Simulation summary

We ran r2SCAN on a 2D slab of antimony sulfide (uniaxial ΔL/L<sub>0</sub> = +2% along the in-plane direction orthogonal to a shortest lattice vector) (remark: doubtful: the k-points may have missed a band edge, or a crossing of bands) and found that its reciprocal of the direction-averaged inverse hole effective mass is 1.434 m₀.

When Ga<sub>3</sub>ScO<sub>6</sub> (gallium scandium oxide) (R-3, #148) (R-3 ordered phase, 50% dissimilar pairs) is calculated with PBE, the maximum phonon frequency at Γ (simulation cell) is 666.5 cm-1 and the energy per atom referenced to the R3 atomic arrangement is 3.353 meV atom⁻¹.

When IrPt<sub>3</sub>Si<sub>4</sub> (iridium platinum silicide) (Pm, #6) (biaxial ε<sub>∥</sub> = -2.4%, (010) plane) is calculated with PET-MAD-S 1.6 (machine-learned potential), the E<sub>strained</sub> − E<sub>unstrained</sub> is 14.20 meV atom⁻¹ and the half-trace of the in-plane stress tensor (compression negative) is -6.429 GPa.

When TiNbO<sub>4</sub> (titanium niobium oxide) (I-4m2, #119) (-0.8% [110] uniaxial strain) is calculated with WC, the calculated E<sub>gap</sub> is 0.00 eV.

When Sc5YN6 (C2/m) is calculated with PET-OMat-S (machine-learned potential), the K<sub>0</sub> is 185 GPa.

We ran LDA (VWN) on NbSiC<sub>2</sub> (R3m, #160) and found that its DOS near E<sub>F</sub> (about ±0.2 eV) is 0.457 states/eV per atom and its ⟨v<sub>F</sub>⟩ is 3.434 10⁵ m/s.

When Cr<sub>2</sub>PBr<sub>2</sub>I (Pmm2, #25) (FM ordering) is calculated with LDA, the calculated E<sub>gap</sub> is 0.00 eV.

We ran PBEsol on Co<sub>3</sub>NiSi<sub>8</sub> (cobalt nickel silicide) (Pm-3m, #221) (+2.4% [001] uniaxial strain, lateral dimensions fixed) and found that its DOS near E<sub>F</sub> (about ±0.4 eV) is 0.316 states/eV per atom.

When PbSrHf<sub>2</sub>O<sub>6</sub> (lead strontium hafnium oxide) (Amm2, #38) is calculated with r2SCAN, the calculated E<sub>gap</sub> is 4.07 eV.

When Ti<sub>2</sub>Si<sub>2</sub>MoC<sub>5</sub> (R3m, #160) is calculated with PET-MAD-S 1.6 (machine-learned potential), the VRH shear modulus G is 93.46 GPa, the aggregate Young's modulus Y (VRH) is 241.0 GPa, the single-crystal elastic constant C11 is 327.8 GPa, the single-crystal elastic constant C12 is 108.0 GPa, the single-crystal elastic constant C13 is 110.9 GPa and the single-crystal elastic constant C33 is 410.8 GPa.

We ran MACE-MPA-0 (machine-learned potential) on PbGe<sub>3</sub> (lead germanide) (Cm, #8) and found that its wavenumber of the lowest-lying optical phonon at the Brillouin zone centre (negative if imaginary) is 21.49 cm-1.

When TaWMoN3 (R3) (-0.75% biaxial strain in the (0001) plane) is calculated with r2SCAN (remark: without LO-TO splitting), the top zone-centre optical mode is 568 cm-1.